First-principles data

| crystal | symmetry | functional | rigidity modulus [GPa] | Young's modulus (Y) [GPa] |
|---|---|---|---|---|
| CaSc2Te4 | C2/m | r²SCAN+rVV10 | 23 | 57 |
| Sc16RhAl47 | I4/mmm | r2SCAN | 80 | 188 |
| Mg2Ag5Al | P4/mmm | r2SCAN | 29 | 78 |
| spinel CuRh2S4 | Fd-3m | r2SCAN | 37 | 101 |
| TiTa2Se4 | C2/m | r2SCAN | 54 | 136 |
| Cs4SrBr6 | R-3c | r²SCAN+rVV10 | 8 | 20 |
| YPd2Si2 | I4/mmm | PBEsol | 59 | 155 |
| Sr2IrSi | R3m | r²SCAN+rVV10 | 11 | 30 |
| Co3Ir | Pm-3m | r2SCAN | 107 | 278 |
| ScCo2Ni2InSn2 | P-4m2 | r2SCAN | 47 | 126 |
| W4Mo5 | I4/mmm | r2SCAN | 142 | 368 |
| Zn15RuO16 | P1 | r2SCAN | 39 | 107 |
| LaCu3Ge | Cmcm | r²SCAN+rVV10 | 31 | 84 |
| Sr5Ag2 | C2/c | r2SCAN | 7 | 18 |
| ZnSc2O4 | Fd-3m | LDA | 81 | 211 |
| SrCuZn(PO4)2 | P-1 | r2SCAN | 46 | 119 |
| Mg2Pd3Sb | P-3m1 | r2SCAN | 36 | 99 |
| La5Al2 | Ibam | r2SCAN | 14 | 36 |
| Y2IrGe2 | C2/m | r2SCAN | 58 | 148 |
| K2MgGeTe4 | I-42m | r²SCAN+rVV10 | 13 | 33 |
| La3Ru2Sn3 | C2/m | r2SCAN | 34 | 87 |
| Sc5Ru4Au | P4/mmm | PBEsol | 61 | 160 |
| RhSb3 | Im-3 | r2SCAN | 60 | 149 |
| BaMn(CO3)F2 | P63/m | r²SCAN+U | 33 | 85 |